DFT results

r2SCAN+rVV10 predicts that an F atom (bonded to Hf of the surface) of reacted SiF4 (split into F3Si (on Hf and O) and F (on Hf)) on bare monoclinic HfO2(-111) (coverage 0.76 per nm²) (remark: other products may be lower) has a F–Hf(surf) bond length of 2.03 Å and a height above the topmost non-hydrogen atom of the adsorbate-free surface of 0.3 Å.